First-principles data

Cs3BrI2 [C2/m] (1.5 GPa) was studied in PBE+D3(BJ), where its average electron effective mass equals 0.29 m_0.

Cu2AlGaSe4 [P-3m1] was studied in PBE (remark: without LO-TO splitting), where its top zone-centre optical mode equals 358 cm^-1.

InB4P5 [Cm] was studied in GFN1-xTB (tight binding), where its V/N equals 14.3 Å3/atom.

Within PBE, YLuO3 [R32] (-1% biaxial strain in the (11-20) plane) is found to have a V/N of 14.2 Å3/atom.

Within MACE-MPA-0 (machine-learned potential), Li2TaAsO6 [P4/m] (remark: without LO-TO splitting) is found to have a top zone-centre optical mode of 828 cm^-1.

Within PBEsol, Yb2SO [P4/mmm] is found to have a formation enthalpy of -2.58 eV per atom.

Fe3Co2 [Fmmm] (+2.25% biaxial strain in the (001) plane) was studied in PBEsol, where its spin polarisation near the Fermi level equals -45.78 %, its maximum spin magnetic moment on a single atom equals 2.477 μ_B and its mean in-plane stress σ∥ (positive = tensile) equals 7.002 GPa.

Si2Bi2O [I4/mmm] was studied in PBE, where its minimum optical phonon frequency ω_min at the Γ point (imaginary modes negative) equals 56.40 cm^-1.